Calculated properties

We ran r2SCAN+rVV10 on a zero-bias junction of w-Zn₀.₆₇Mg₀.₃₃O(0001) with N-terminated HfN(111) on both sides (rock-salt HfN strained to fit a film 8 cation layers thick, ordered alloy with the less common cation in zigzag chains, sharp interfaces, single domain, polarized toward the interface in question) (remark: not checked against measurements; an electrode reconstructed) and found that its areal density of contacts between zinc in the film and nitrogen in the electrode is 7.3 per nm², its minimum Zn(film)–N(electrode) interatomic distance d_min is 2.02 angstrom, its ⟨d⟩ of Zn(film)–N(electrode) contacts is 2.02 angstrom, its areal density of contacts between magnesium in the film and nitrogen in the electrode is 3.7 per nm², its minimum Mg(film)–N(electrode) interatomic distance d_min is 2.09 angstrom and its ⟨d⟩ of Mg(film)–N(electrode) contacts is 2.09 angstrom.